DFT results

NiPtCo$_{2}$As$_{2}$ (P$\bar{6}$2m) was studied in PET-OMat-S (machine-learned potential), where its second-order elastic constant C$_{11}$ equals 151.1 GPa, its second-order elastic constant C$_{12}$ equals 248.5 GPa, its second-order elastic constant C$_{13}$ equals 138.9 GPa, its second-order elastic constant C$_{33}$ equals 158.1 GPa and its second-order elastic constant C$_{44}$ equals -63.09 GPa.
HfSnS2Se2 (P3m1) was studied in PBE+D3(BJ), where its harmonic mean of the directional hole effective masses equals 0.350 m0.
CuLaSrO$_{4}$ (Cmmm) (-2.4% biaxial strain parallel to (001), zero out-of-plane strain) was studied in LDA+U, where its average DOS within approximately ±0.4 eV of the Fermi level equals 0.253 states/eV per atom.
Within SCAN, strontium carbonate (Pnma) is found to have a CBM effective mass of 0.59 m0.